First-principles data

harmonic transition-state theory on optB88-vdW//rev-vdW-DF2 predicts that CO2* → CO* + O* on Ru(10-15) precovered with 8.9 O/nm² (supercell area of 1.35 nm²) (remark: the same calculation in rev-vdW-DF2 missed its lab check on clean surfaces' barriers; the layer rearranges into a higher form than its reference, and a lower one may exist; the barrier may be too high, as the path starts above the reactants' lowest state; the search may have missed a lower arrangement of the layer) has a log10 of the reverse rate constant in s⁻¹ at 300 °C, per site at unit coverages of 6.5.
harmonic transition-state theory on rev-vdW-DF2 predicts that the reaction Al(CH3)Br2* → Al(CH3)Br* + Br* on Mo(321) (remark: this method missed its lab check on barriers; no saddle, as the path falls straight to the products; a reactant or product has no intact minimum; further bonds break past the saddle) has a log10 of the reverse rate constant in s⁻¹ at 300 °C, per site at unit coverages of 7.7.
harmonic transition-state theory on optB88-vdW//rev-vdW-DF2 gives the elementary step Al(CH3)3* + CuCl* → Al(CH3)3Cl* + Cu* on Al-terminated θ-CuAl2(001) (remark: the same calculation in rev-vdW-DF2 missed its lab check on barriers; the surface itself rearranges) a log10 of the reverse rate constant in s⁻¹ at 300 °C, per site at unit coverages of 9.4.
harmonic transition-state theory on RPBE//rev-vdW-DF2 predicts that SiH2I* dissociation to SiH2* and I* on C54-phase TiSi2(131) with mixed Si/Ti termination (indexed with a < b < c) (remark: no saddle was found on the path) has a log10 of the reverse rate constant in s⁻¹ at 300 °C, per site at unit coverages of 6.3.
harmonic transition-state theory on r2SCAN+rVV10//rev-vdW-DF2 predicts that *NH3 + *I → *NH2 + *HI on MoSi2(10-11) (hexagonal, Si-terminated) (remark: the same calculation in rev-vdW-DF2 missed its lab check on barriers) has a log10 of the reverse rate constant in s⁻¹ at 300 °C, per site at unit coverages of 7.4.
harmonic transition-state theory on RPBE//rev-vdW-DF2 gives the detachment of HN(CH3)2 from the Mo center of Mo(HN(CH3)2)(NH)* yielding Mo(NH)* and HN(CH3)2* on the Mo/N termination of β-Mo2N(001) (remark: the program warned about an electronic state) a log10 of the reverse rate constant in s⁻¹ at 300 °C, per site at unit coverages of 5.6.